Simulation summary

wurtzite AlN (P63mc), +1.5% biaxial strain in the (0001) plane, other dimensions held
functional: r²SCAN
total energy per atom referenced to zero strain: 7.727 meV per atom
mean in-plane stress (negative in compression): 7.685 GPa

W2Nb3 (#69)
functional: r²SCAN
remark: without LO-TO splitting
highest-frequency Γ mode without LO–TO splitting: 213 1/cm